{"formula": "ordered Sn0.5Ge0.5Te(0001)", "sg": "#160", "xc": "r2SCAN meta-GGA", "E_surf [J m⁻²]": 0.03}
{"formula": "B2S3Ta3", "sg": "#156", "xc": "isotropic Eliashberg theory in r²SCAN", "Tc obtained from the isotropic Eliashberg equations with the r²SCAN functional [K]": 0.2}
{"formula": "SmCuAsO", "sg": "P4/nmm", "xc": "r²SCAN+rVV10", "spectral width of the transparent region above the lowest plasmon frequency [eV]": 0.45, "width of the energy window where the principal components of Re ε differ in sign [eV]": 0.67, "CIELAB chroma C*ab": 5, "color coordinate L*": 57, "a*": -5, "CIELAB yellow-blue coordinate b*": -1}
{"formula": "TlSe-type InSe2Tl", "case": "temperature: 300", "xc": "Boltzmann equation in r²SCAN", "mean relative spectral width of the phonon modes at 300 K from Boltzmann transport theory at the r²SCAN level [%]": 13.76}